Calculated properties

1. gas-phase reaction Al(C2H5)2F → Al(C2H5)F + C2H5: r²SCAN-D4//PBE0-D3(BJ) (remark: not checked against measurements) enthalpy change for the reaction at 298 K 290.8 kJ mol⁻¹
2. clean Mo(110), reaction [C4H9S]* + InMe3 → Me* + [C4H9S]InMe2* (InMe3 = trimethylindium) at a full inhibitor layer of butanethiol (bound by BuSH → C4H9S* + ½ H2; 5.9 per nm²), less one molecule per cell,, at a gas pressure of 10 Pa, in a 1.54 nm² simulation cell: transition-state theory on r²SCAN+rVV10 (remark: not checked against measurements; from a constrained structure, not a true saddle; other bonds change too; the product can fall back, so it assumes a further step that takes 1 s; the separated products may be too high; with estimated vibrations) log10 of the site-normalised net rate (s⁻¹) at 150 °C, parallel reactions not considered -5.5, log10 of the site-normalised net rate (s⁻¹) at 250 °C, parallel reactions not considered -7.2, log10 of the site-normalised net rate (s⁻¹) at 350 °C, parallel reactions not considered -8.4
3. Au (space group Fm-3m), cleavage through a sheet of Sn on Au sites in the (111) plane, 3.39 Sn per nm² or 1 per 4 primitive cells of the plane, neutral cell, cut between atomic planes 2.38 Å apart: r²SCAN rigid separation energy in the large-separation limit 1.393 J/m²
4. single-atom P adsorbate on the Rh(111) facet: r²SCAN+rVV10//rev-vdW-DF2 (remark: the same calculation in rev-vdW-DF2 missed its lab check; the slab's lower magnetic state isn't used) formation energy w.r.t. PH₃(g) + H₂(g) -2.42 eV